DFT results

Crystal & Theory & Remark & Result \\
\hline
gas-phase ligand exchange InCp + AlCl3 → InCl + AlCpCl2 & ωB97M-V//ωB97X-D3(BJ) & not checked against measurements & ΔH$_r$(T = 298 K) 22.1 kJ mol⁻¹; ΔG$_{rxn}$ (100 °C, 1 bar) 17.3 kJ mol⁻¹; ΔG$_{rxn}$ (200 °C, 1 bar) 16.3 kJ mol⁻¹; ΔG$_{rxn}$ (300 °C, 1 bar) 15.3 kJ mol⁻¹; ΔG$_{rxn}$ (400 °C, 1 bar) 14.4 kJ mol⁻¹ \\
the gas-phase abstraction SnCl4 + SiH3 → SnCl3 + SiH3Cl & PBE0-D3(BJ)//ωB97X-D3(BJ) & - & ΔH$_r$(T = 298 K) -107.6 kJ mol⁻¹ \\
the gas-phase reaction Sc(N(CH3)2)3 → Sc(N(CH3)2)2 + N(CH3)2 & r2SCAN+rVV10//PBE0-D3(BJ) & not checked against measurements & ΔH$_r$(T = 298 K) 338.5 kJ mol⁻¹ \\
gas-phase reaction SeH(vinyl) → SeH2 + C2H2 & PBE0-D3(BJ) & not checked against measurements & 298 K reaction enthalpy 158.2 kJ mol⁻¹; reaction entropy change at 298 K, 1 bar 133 J/(mol K) \\